Computed values

At the r²SCAN on r²SCAN+rVV10 geometries level, a surface Hf atom (bonded to 6 O and H; 1.6 Å below the adsorbate-free surface's top heavy atom; one of 2 alike) beside intact adsorbed SiH4 on hydroxylated monoclinic HfO2(-111), with 2.3 terminal OH and 2.3 bridging OH per nm² (coverage 0.76 per nm²) shows a Bader charge on Hf in the ground state of 2.60 e, a net Bader charge of the core-ionized hafnium atom, core-hole charge included of 2.70 e and a difference between the highest and lowest initial-state Hf 4f7/2 shifts of like atoms of 0.07 eV.